{"formula": "Sr3Mo2Se7", "sg": "No. 139", "xc": "TPSS", "density of electronic states g(E) within roughly 0.4 eV on either side of the Fermi level [states/eV per atom]": 0.586, "spin polarization near the Fermi level [%]": 52.33, "largest local magnetic moment (spin contribution) [μ_B]": 1.317}
{"formula": "Au6InSb", "sg": "No. 25", "case": "uniaxially strained by -3% along [100]", "xc": "PET-MAD-S 1.6 (machine-learned potential)", "remark": "doubtful: it relaxed to a cell whose proportions differ from the given one's by over 8%", "V/N [A^3/atom]": 19}
{"formula": "LaY2ScP4", "sg": "No. 10", "xc": "vdW-DF-cx", "density of electronic states g(E) within roughly 0.4 eV on either side of the Fermi level [states/eV per atom]": 0.145}
{"formula": "Ni2Ag2In5Bi", "sg": "No. 156", "xc": "LDA", "calculated E_gap [eV]": 0.0}
{"formula": "Ni3Ga", "sg": "I4/mmm", "xc": "CHGNet 0.3.0 (machine-learned potential)", "remark": "doubtful: it relaxed to a cell whose proportions differ from the given one's by over 8%", "V/N [A^3/atom]": 11}
{"formula": "BaAu3Ga", "sg": "I4mm", "xc": "PBEsol", "ΔEf [eV per atom]": -0.5}
{"formula": "Pt4CoAl5", "sg": "No. 123", "case": "keeping the Rh4CoAl5 lattice", "xc": "LDA", "net magnetic moment μ [μ_B/atom]": 0.0}
{"formula": "Mn2Ag5Ga", "sg": "Pbam", "xc": "PBEsol+DMFT", "remark": "not the ground state", "max. long-lived d moment (PM state) [μ_B]": 3.782, "largest instantaneous d-shell magnetic moment [μ_B]": 3.861}
{"formula": "Ge2ZrTiO6", "sg": "Pm", "xc": "HSE06", "calculated E_gap [eV]": 3.6}
{"formula": "CH6N4O4", "sg": "No. 14", "case": "at 2 GPa", "xc": "TASK", "calculated Eg^dir [eV]": 2.924}
{"formula": "VPt2S6", "sg": "R-3", "case": "spins ferromagnetic", "xc": "HISS", "remark": "doubtful: the run may have ended in a false, metastable or unconverged electronic or spin state", "largest local magnetic moment (spin contribution) [μ_B]": 1.796}
{"formula": "Ba2SrLu4O9", "sg": "No. 155", "case": "at 20 GPa", "xc": "PBEsol", "hole conductivity effective mass (directional harmonic mean) [m0]": 1.018}
{"formula": "HgBe2S2Te", "sg": "No. 156", "xc": "PET-OMAD-S (machine-learned potential)", "remark": "without LO-TO splitting", "highest phonon wavenumber at q = 0 (without LO–TO splitting) [cm-1]": 673}
{"formula": "B7N3P3As", "sg": "No. 44", "xc": "BEEF-vdW", "calculated E_gap [eV]": 0.5}
{"formula": "RbClF6", "sg": "R-3m", "xc": "r²SCAN", "remark": "doubtful", "hole conductivity effective mass (directional harmonic mean) [m0]": 4.800}
{"formula": "Sc2InSe", "sg": "R3m", "xc": "mBEEF", "density of electronic states g(E) within roughly 0.2 eV on either side of the Fermi level [states/eV per atom]": 0.637, "avg. Fermi velocity vF [10⁵ m/s]": 3.415}